DFT results

Q: What does r2SCAN on r2SCAN+rVV10 geometries give for a C atom (in C4H8O; bonded to 2 H and 2 C; one of 2 alike) of reacted butanal (inserted into a surface Si-O bond) on F-terminated amorphous SiO2 (4.1 F nm⁻²) (surface concentration Γ = 0.69 nm⁻²) (remark: one small patch, and a learned potential made the glass; the surface is metastable, as it has a lower form; other products may be lower)?
A: The Q_Bader of C (ground state) is 0.06 e, the Bader charge of C with the core hole (hole charge included) is -1.04 e and the Bader electrons gained by the adsorbate upon core-hole creation (overestimates the charge transfer) is 0.15.